Q: What does r2SCAN+rVV10 give for the reaction C3H9OSi* + H2O → C3H10OSi + OH* at a full inhibitor layer of (dimethylamino)trimethylsilane (bound by SiMe3(NMe2) + H* → SiC3H9* + C2H7N; 3.0 per nm²) on hydroxylated m-ZrO2(-111) with 4.5 bridging OH/nm² (1.33 nm² of surface per supercell) (remark: this method missed its lab check on layers' densities and losses; a higher saddle may lie on the way)?
A: The ΔE‡ (from the adsorbed state) is 0.90 eV and the ΔE‡ relative to the separated reactants is 0.01 eV.

Q: What does r2SCAN on HSE06 geometries give for the Vac_In-Vac_O complex in InGaZnO4 [P2/m] (Ga and Zn ordered in rows, charge 0, spin 1/2, on the In site with 6 O at a mean 2.19 Å and the O site with 3 In and 1 Zn at a mean 2.12 Å, about Cs symmetry, nucleus: In with 6 O at 2.12 to 2.28 Å, 3.99 Å from the atom with the most spin, mean of 2 alike)?
A: The CQ(¹¹⁵In) is -131 MHz and the ∫(ρ↑ − ρ↓) dV over the atom's Voronoi cell is 0.000 electrons.